r2SCAN with HSE06 band edges run on CaF2 (Fm-3m), fluorine-site carbon (C_F) (remark: the host's gap may be too narrow) finished: (2+/+) level relative to the valence band maximum = 3.78 eV, (2+/+) level's depth below the conduction band minimum = 5.67 eV, (−/2−) level relative to the valence band maximum = 8.26 eV, (−/2−) level's depth below the conduction band minimum = 1.19 eV
DFT-r2SCAN run on wurtzite GaN, fluorine–scandium complex (F_i–Sc_Ga), net spin 1 μB at charge 0 and 0 μB at charge -1 (remark: one charge is never the lowest (negative U); from an extrapolated curve; such values missed their lab check) finished: E_rel (q = 0, from the q = -1 geometry) = 0.87 eV, S (q = 0, from the q = -1 geometry) = 40